Calculated properties

According to PBE0-D3(BJ) on r2SCAN+rVV10 geometries, the reaction Si-O + HCl → Si-Cl + H-O of one molecule with one Si-O bond in B-doped silica glass with B/Si = 4/15 (simulated as Si30B8O72) (cleavage of one 1.62 Å bond chosen for a low-lying transition state, between an attacked Si bonded to 4 O and a leaving O bonded to 1 B and 1 Si with a bond angle of 136°) (remark: not checked against measurements; the glass is a bond-switching model) has an insertion energy of the intact molecule from the gas phase to a site beside the bond in the empty glass of -0.29 eV.
At the DFT-r2SCAN level, solute Bi at a Σ = 3 (110) twist boundary in BCC Mo (one solute per 0.84 nm² of boundary area) (remark: this method missed its lab check) shows an energy change on moving the solute from a substitutional site in bulk Mo to the most stable segregation site of -0.32 eV.
At the LAK on r2SCAN geometries level, a Ga atom (bonded to 4 O; 3.95 Å from the defect) at an O vacancy (charge 0; the missing O was bonded to 1 In and 2 Ga; nearest metals In at 1.8 Å, Ga at 1.8 Å, Ga at 3.0 Å, Ga at 3.1 Å and Ga at 3.5 Å) in amorphous ternary oxide containing indium and gallium in a mole ratio of 1 to 5 (remark: such values missed their lab check; a learned potential made the glass) shows a ⁷¹Ga QCC (C_Q) of 17.0 MHz.
According to rev-vdW-DF2, Zr(CH3CH(CH2)CH3)CpCl2 adsorbed on Al-terminated D023-ZrAl3(110) has a maximum Zr–Cl bond distance in the adsorbate of 2.67 Å.
At the DFT-r2SCAN level, a Ga atom (bonded to 4 O at 1.80 to 1.89 Å) (the 2nd highest in coupling of 3 such) in amorphous ternary oxide containing gallium and zinc in a mole ratio of 5 to 1 (no defects, quench #5) (remark: such values missed their lab check; a learned potential made the glass; the sign means little, as η is near 1) shows a ⁷¹Ga QCC (C_Q) of -17.4 MHz and a η_Q of 0.93.
At the r2SCAN+rVV10 level, wurtzite GaN with Gd on 33.3% of the cation sites ((0001) film at +3% biaxial strain, one quasi-random Ga32Gd16N48 cell, uniform polarization reversal through the layered hexagonal structure) shows a half of the polarisation reversal 2P_s along the c-axis of 93.0 μC/cm2, an average anion displacement relative to the cations of 1.027 Å and a path-averaged Z* per anion of -3.13 e.
At the binary-encounter-Bethe (BEB) theory on Hartree-Fock orbitals with an ωB97M-V threshold level, gaseous NbCl5(NMe3) (name: pentachloro(trimethylamine)niobium) (remark: not checked against measurements) shows a peak total electron-impact ionisation cross-section of 28.4 Å² and an electron energy at the ionization cross section maximum of 75 eV.
According to DFT-HSE06, tellurium incorporated on the oxygen sublattice in B4 ZnO (total magnetic moment 0 μB for q = +6 and 1 μB for q = +5) (remark: the same atoms are lower as another defect; it has rearranged away from the named sites; one charge is never the lowest (negative U); an unsure charge correction; one vibration describes it poorly; such values missed their lab check) has a HR factor, q = +6, starting at the q = +5 geometry of 120, an effective mode energy in charge state +6, one-dimensional +6/+5 configuration coordinate of 18 meV and an effective mode energy in charge state +5, one-dimensional +6/+5 configuration coordinate of 20 meV.
According to DFT-r2SCAN, an O atom (bonded to 1 In and 2 Ga; 3.88 Å from the defect) at interstitial H (charge -1; as a hydroxyl; nearest metals Ga at 2.3 Å, Ga at 2.4 Å, In at 2.6 Å, In at 2.8 Å and Ga at 3.0 Å) in amorphous In-Ga oxide (In:Ga = 2:1) (remark: not checked against measurements; a learned potential made the glass; it may ionize in a larger cell; metals trap two of the electrons, and in HSE06 such forms are almost never as stable as charge +1; includes a lasting rearrangement of the glass; without the cell's charged background, about 0.2 eV higher per unit of positive charge; with the core hole its sign may differ) has an initial-state ΔBE(O 1s) vs. the O mean in the defect-free film of 0.17 eV and a defect-induced initial-state shift in the O 1s binding energy of the same atom of 0.05 eV.
According to r2SCAN+rVV10, GaN(10-10) passivated by one OH on each outermost Ga and one H on each outermost N, after replacing 4.1 OH per nm² by Cl (simulation cell with a 0.99 nm² cross-section parallel to the surface) has a mean Bader charge before modification of surface Ga bonded to 1 Cl of the added atoms of 1.75 e, an average Bader charge on surface Ga atoms with 1 added Cl, after surface modification of 1.67 e, a mean Ga–N back-bond length before modification, for back bonds that stay intact, surface Ga bonded to 1 of the added Cl of 1.946 Å and a mean bond distance from surface Ga carrying 1 added Cl to its back-bonded N neighbours, intact bonds, after modification of 1.943 Å.
According to LAK on r2SCAN geometries, an O atom (bonded to 1 In and 2 Ga; 2.79 Å from the defect) at an O vacancy (charge +2; the missing O was bonded to 1 In and 2 Ga; nearest metals Ga at 1.8 Å, In at 2.1 Å, Ga at 2.6 Å, Ga at 3.2 Å and In at 3.3 Å) in amorphous In-Ga oxide (In:Ga = 1:2) (remark: such values missed their lab check; a learned potential made the glass; includes a lasting rearrangement of the glass) has a C_Q(¹⁷O) of 5.08 MHz.
According to HSE06 on r2SCAN geometries, an O atom (bonded to 2 Ga and 1 Zn at 1.80 to 1.94 Å) in amorphous multicomponent oxide with In, Ga and Zn cations in a mole ratio of 1:4:1 (no defects, quench #6) (remark: such values missed their lab check; a learned potential made the glass) has a C_Q(¹⁷O) of 4.55 MHz.
According to rev-vdW-DF2//r2SCAN+rVV10, the reaction H2(g) + Cl* → H* + HCl(g) (exchange with a surface group; the molecule's H atom bonds to the surface group's Cl atom, and the rest of the molecule stays on the surface) at a surface In atom on otherwise clean InSb(110) surface (with an H-terminated Sb neighbour, 1.80 nm² supercell) (remark: not checked against measurements) has an activation barrier from the adsorbed state of 1.03 eV, a transition-state energy relative to the separated reactants of 0.96 eV, a reverse reaction barrier relative to the adsorbed product state of 0.11 eV and an energetic span δE, max(E_j − E_i) with state j after state i, desorption included of 1.35 eV.
According to DFT-r2SCAN, hexagonal GaN (P63mc) with Hf substituting for 6.25% of the Ga atoms (2.7×10²¹ cm⁻³) (periodic charge-neutral doping, pristine r2SCAN lattice constants, SOC not included) (remark: not checked against measurements; the mass is rough, as the band is strongly mixed) has a band velocity at E_F normalised to the undoped value after correction for band folding by the dopant array of 0.86.
According to DFT-r2SCAN, Hf on Si's site near the interface of Hf0.5Zr0.5O2/SiO2 on Si(001) (0.8 Å into the amorphous SiO2 from interface 2, the first interface of SiO2 with Hf0.5Zr0.5O2, at a site bonded to 4 O, Fermi level at the VBM of Si, against hcp Hf and Si) (remark: one site in one model; not converged with the cell's size; not checked against measurements) has a formation energy for a defect charge of 0 of -2.44 eV.
At the PBE0-D3(BJ)//ωB97X-D3(BJ) level, the pre-reactive complex for the protonolysis reaction B(CH3)3 + CH3CH2OH → B(CH3)2(OCH2CH3) + CH4 in the gas phase (singlet state) (remark: not checked against measurements) shows an enthalpy at 298 K with respect to the infinitely separated reactants of -21.2 kJ mol⁻¹.
At the harmonic transition-state theory on r2SCAN+rVV10//rev-vdW-DF2 level, the surface reaction RhCl3(ads) → RhCl2(ads) + Cl(ads) on Al/Rh-terminated RhAl(110) with 15.8 Rh adatoms per nm² (1.01 nm² of surface per periodic cell) (remark: the same calculation in rev-vdW-DF2 missed its lab check on clean surfaces' barriers; the surface itself rearranges; may be too fast, as any rise to the separated fragments isn't counted) shows a log10 of the reactive sticking coefficient at 300 °C of 0.0.
At the LAK on r2SCAN geometries level, an H atom (of a hydroxyl; nearest O at 0.977 and 1.91 Å; its O has In at 2.23 Å (which has 6 O), In at 2.26 Å (6 O), In at 2.48 Å (6 O)) at interstitial H (charge -1; as a hydroxyl; nearest metals In at 2.4 Å, In at 2.7 Å, In at 2.8 Å, Ga at 2.9 Å and In at 3.4 Å) in amorphous multicomponent oxide with In, Ga and Zn cations in a mole ratio of 10:1:1 (remark: such values missed their lab check, which had only other elements; a learned potential made the glass; the structure isn't a minimum in HSE06; it may ionize in a larger cell; metals trap two of the electrons, and in HSE06 such forms are almost never as stable as charge +1; includes a lasting rearrangement of the glass) shows a nuclear quadrupole coupling constant C_Q of ²H of 0.260 MHz and a η_Q of 0.03.
According to DFT-HSE06, cobalt incorporated on the hafnium sublattice in zircon-type HfSiO4 (charge -1, spin 2, about C2v symmetry, nucleus: Hf with 8 O at 2.10 to 2.28 Å, 3.49 Å from the atom with the most spin, mean of 2 alike) has a local spin population from Voronoi analysis of 0.002 electrons and a d-orbital spin population in the atom's PAW sphere of 0.002 electrons.
According to RPBE on r2SCAN geometries, Cr impurity in Ta [#136] (remark: the same calculation in r2SCAN missed its lab check) has a Q_int (equilibrium, from the most stable site) of 3.52 eV.
At the r2SCAN+rVV10 level, restructured C54 TiSi2(001) with 3.8 O nm⁻² adsorbed on the initially bare surface (simulation cell with a 1.57 nm² cross-section parallel to the surface) (remark: a rebuilt layer, which a real surface needn't reach) shows a work function (WF) of 4.54 eV and a ΔWF vs. unmodified surface of 0.04 eV.
At the RPBE on r2SCAN geometries level, an extra Bi atom in amorphous W2C (relaxed from the largest voids, mean over sites) (remark: the same calculation in r2SCAN missed its lab check; a learned potential made the glass; other atoms move most in some hops; single hops understate the barrier to diffusion) shows an E_m of the easiest single hop of 1.84 eV.
According to rev-vdW-DF2, a bilayer of GaSe-type GaInSe2 (Se-In-Ga-Se from the bottom) on SnSe2 in AbC BccB stacking (stacking notation starts at the bottom, capitals mark anions, common in-plane lattice imposed on the layers) (remark: not checked against measurements) has a theoretical E_gap of 0.6 eV.
At the DFT-r2SCAN level, a Ga atom (bonded to 4 O; 2.43 Å from the defect) at interstitial H (charge -1; as a hydroxyl; nearest metals Zn at 2.4 Å, Ga at 2.4 Å, Ga at 2.6 Å, Ga at 2.8 Å and Zn at 3.1 Å) in amorphous multicomponent oxide with In, Ga and Zn cations in a mole ratio of 1:3:6 (remark: such values missed their lab check; a learned potential made the glass; metals trap two of the electrons, and in HSE06 such forms are almost never as stable as charge +1) shows a ⁷¹Ga QCC (C_Q) of -25.7 MHz and a η_Q of 0.64.